First-principles data

Crystal, Symmetry, Case, Theory, Remark, Result
Ga3TeSeS, -, sheet, MVS, doubtful, IP 5.9 eV
Ti4Rh2Pt2CuAg3Al4, I-42m, -, PET-OMat-S (machine-learned potential), -, isotropic shear modulus μ (Hill approximation) 34.23 GPa; modulus of elasticity (Hill average) 95.42 GPa; highest Γ-point phonon frequency of the simulation cell 313.7 cm⁻¹; alloy formation enthalpy from the P-4m2 parent compounds Ti2RhPtCu2Al2 and Ti2RhPtAg2Al2 3.785 meV/atom; VRH Poisson's ratio 0.394